With DFT-r2SCAN, we obtain for the (312) surface of Ti4Ni4Si7 (I4/mmm) (no spin) a surface energy γ of 1.92 J/m². Calculations on chalcopyrite CuBSe2 (I-42d, tetragonal) with a calculation of effective masses (r²SCAN on HSE06's structure, without spin-orbit coupling) yield a minimum directional electron effective mass of 0.37 m_e, an effective electron mass m_n* in the direction of largest mass of 0.65 m_e, an electron DOS mass of 0.44 m_e, an energy separation to the next conduction band at the CBM of 0.64 eV, a smallest splitting between the lowest and next conduction bands near the conduction band minimum of 0.64 eV and a magnitude of the exchange splitting of the conduction band edge of 0.00 eV.